At the r2SCAN+rVV10 level, an inhibitor layer of thiophene (bound by thiophene → C4H4S*) on bare W(110) (1.48 nm² cell, 0.7 molecules per nm²) shows an electron work function of 4.47 eV. At the RPBE-D3//r2SCAN+rVV10 level, AlMe3 adsorbed on bare Ge(111), with adatoms and rest atoms (2×2) (coverage 0.60 per nm², intact) (remark: the same calculation in r2SCAN+rVV10 missed its lab check; at best metastable, as a reacted form is lower in r2SCAN+rVV10) shows a binding energy relative to ½ Al2Me6(g) (negative = more stable than the free dimer) of -0.35 eV. At the LAK level, F on O's site in a stack of amorphous HfO2 between Pt(111) electrodes (2.7 Å from the electrode's outer plane at interface 1, at a site bonded to 2 Hf + 1 Pt, 9.9×10¹³ per cm²) (remark: one site in one model; run without spin) shows a Bader electrons gained by the electrode from the defect of 0.47 and a Bader charge of the F atom of -0.81 e. At the DFT (r2SCAN) level, an In atom (with a share of the trapped electrons; neighbours O at 2.06, 2.15 and 2.17 Å; nearest metal In at 2.78 Å; 2.25 Å from the defect) at interstitial H (charge -1; as a hydroxyl; nearest metals In at 2.3 Å, In at 2.7 Å, Zn at 2.8 Å, In at 2.8 Å and Zn at 3.0 Å) in amorphous In-Zn-O with In:Zn = 1:1 (remark: such values missed their lab check, which had only other elements; a learned potential made the glass; it may ionize in a larger cell; metals trap two of the electrons, and in HSE06 such forms are almost never as stable as charge +1; includes a lasting rearrangement of the glass) shows a nuclear quadrupole interaction constant C_Q(¹¹⁵In) of -348 MHz and an asymmetry parameter of the nuclear quadrupole interaction of 0.71. According to ωB97M-V//ωB97X-D3(BJ), the gas-phase dissociation AlMe(NH3)⁺ → Al(NH3)⁺ + CH3 (remark: not checked against measurements) has an energy of dissociation at 0 K of 1.45 eV. According to r2SCAN on HSE06 geometries, Sn-site Fe in cassiterite (SnO2) (charge -1, spin 5/2, about D2h symmetry, nucleus: Sn with 6 O at 2.04 to 2.09 Å, 3.16 Å from the atom with the most spin, mean of 2 alike) has an atomic spin population (Voronoi partitioning) of 0.004 electrons. According to DFT-PBEsol, Zn/Sn co-substituted wurtzite AlN with cation-site fractions of 25% Zn and 25% Sn (stress-free, one quasi-random Al24Zn12Sn12N48 cell, single domain) (remark: not checked against measurements; the gap is narrow, which makes responses unsure) has an elastic stiffness constant C11 of 289 GPa, an elastic stiffness constant C12 of 119 GPa, an elastic stiffness constant C13 of 97 GPa, an elastic stiffness constant C33 of 302 GPa and an elastic stiffness constant C44 of 75 GPa. According to ωB97M-V//ωB97X-D3(BJ), gaseous RhCp(chd) (name: (1,3-cyclohexadiene)(cyclopentadienyl)rhodium) (remark: not checked against measurements; the ion is at best metastable) has an adiabatic electron affinity EA_ad (anion undergoes rearrangement) of -0.24 eV and an anion VDE (rearranged anion structure) of 1.51 eV. According to binary-encounter-Bethe (BEB) theory on Hartree-Fock orbitals with an ωB97M-V threshold, gaseous C6H5Br (name: bromobenzene) (remark: not checked against measurements) has a total electron-impact ionization cross section at 70 eV of 15.9 Å², a total electron-impact ionization cross section at 100 eV of 15.4 Å², a total electron-impact ionization cross section at 200 eV of 12.0 Å², a total electron-impact ionization cross section at 500 eV of 6.99 Å² and a total electron-impact ionization cross section at 1000 eV of 4.22 Å². At the DFT (r2SCAN) level, a Ga atom (neighbours O at 1.82, 1.82, 1.87 and 1.88 Å; nearest metal Ga at 3.08 Å; 4.44 Å from the defect) at interstitial H (charge 0; as H on metal; nearest metals Zn at 1.9 Å, Ga at 2.7 Å, Ga at 3.0 Å, Ga at 3.2 Å and Zn at 3.4 Å) in amorphous In-Ga-Zn-O (In:Ga:Zn = 1:2:1) (remark: a learned potential made the glass; the structure isn't a minimum in HSE06; this form is never the stable one in HSE06) shows a s-like net spin within the atom's PAW radius of 0.001 electrons, a l = 1 projected spin population in the atom's PAW augmentation sphere of 0.003 electrons and an on-site d spin population (PAW sphere) of 0.001 electrons. At the r2SCAN+rVV10 level, the reaction O-[C3H9Si]* + Hf(MeCp)2Me2 → O-Hf(MeCp)2Me* + [C3H9Si]Me (Hf(MeCp)2Me2 = dimethylbis(methylcyclopentadienyl)hafnium) at a full inhibitor layer of (dimethylamino)trimethylsilane (bound by SiMe3(NMe2) + H* → SiC3H9* + C2H7N; 2.8 per nm²) on amorphous SiO2 surface bearing 4.1 OH groups per nm² (1.45 nm² cell) (remark: not checked against measurements; one patch of a glass that a learned potential made; the slab has a lower form) shows a reaction energy to the adsorbed products, relative to the separated reactants of -0.09 eV and an E(separated products) − E(separated reactants) of -0.75 eV. At the rev-vdW-DF2//r2SCAN+rVV10 level, the reaction C4H10O3P* + H* → BuPO3H2 at a full inhibitor layer of butylphosphonic acid (bound by BuPO3H2 + OH* → PC4H10O3* + H2O; 5.4 per nm²) on amorphous Al2O3 surface bearing 7.2 OH groups per nm² (1.11 nm² cell) (remark: r2SCAN+rVV10 missed its lab check on layers' densities and losses; one patch of a glass that a learned potential made; other bonds change too; the slab has a lower form) shows a reaction energy ΔE, products fully separated of 0.66 eV.